Simulation summary

gas-phase reaction Ir(allyl)(cod) + NH3 → Ir(NH2)(cod) + propene, cod: 1,5-cyclooctadiene / PBE0-D3(BJ) / magnitude of the transition state's imaginary frequency 966 cm-1 / N-H distance in the transition state (breaking bond) 1.448 Å / Ir-C distance in the transition state (breaking bond) 3.432 Å / C-H distance in the transition state (forming bond) 1.275 Å / Ir-N distance in the transition state (forming bond) 2.049 Å
gas-phase reaction SiH2(NMe2)2 + HF → SiHF(NMe2)2 + H2 / PBE0-D3(BJ) / magnitude of the transition state's imaginary frequency 833 cm-1 / F-H distance in the transition state (breaking bond) 1.116 Å / Si-H distance in the transition state (breaking bond) 1.684 Å / H-H distance in the transition state (forming bond) 1.047 Å / Si-F distance in the transition state (forming bond) 2.006 Å
gas-phase reaction GaBr3 + H2O → GaBr2(OH) + HBr / ωB97M-V / magnitude of the transition state's imaginary frequency 296 cm-1 / O-H distance in the transition state (breaking bond) 1.606 Å / Ga-Br distance in the transition state (breaking bond) 2.727 Å / Br-H distance in the transition state (forming bond) 1.504 Å / Ga-O distance in the transition state (forming bond) 1.833 Å
the gas-phase reaction TiHI3 → TiI2 + HI / PBE0-D3(BJ) / magnitude of the transition state's imaginary frequency 557 cm-1 / Ti-H distance in the transition state (breaking bond) 2.663 Å / Ti-I distance in the transition state (breaking bond) 2.856 Å / I-H distance in the transition state (forming bond) 1.641 Å
the gas-phase reaction WHBr4 → WBr3 + HBr / PBE0-D3(BJ) / magnitude of the transition state's imaginary frequency 503 cm-1 / W-H distance in the transition state (breaking bond) 2.616 Å / W-Br distance in the transition state (breaking bond) 2.841 Å / Br-H distance in the transition state (forming bond) 1.441 Å
the gas-phase reaction HfCl3(OtBu) → HfCl3(OH) + Me2C=CH2 / PBE0-D3(BJ) / magnitude of the transition state's imaginary frequency 759 cm-1 / C-H distance in the transition state (breaking bond) 1.175 Å / O-C distance in the transition state (breaking bond) 2.440 Å / O-H distance in the transition state (forming bond) 1.638 Å
gas-phase reaction ZnHCl → Zn + HCl / PBE0-D3(BJ) / magnitude of the transition state's imaginary frequency 1021 cm-1 / Zn-H distance in the transition state (breaking bond) 1.583 Å / Zn-Cl distance in the transition state (breaking bond) 2.410 Å / Cl-H distance in the transition state (forming bond) 1.947 Å
gas-phase reaction Mo(O)HBr3 → MoOBr2 + HBr / ωB97M-V (remark: the program warned about an electronic state) / magnitude of the transition state's imaginary frequency 347 cm-1 / Mo-H distance in the transition state (breaking bond) 1.956 Å / Mo-Br distance in the transition state (breaking bond) 2.620 Å / Br-H distance in the transition state (forming bond) 1.552 Å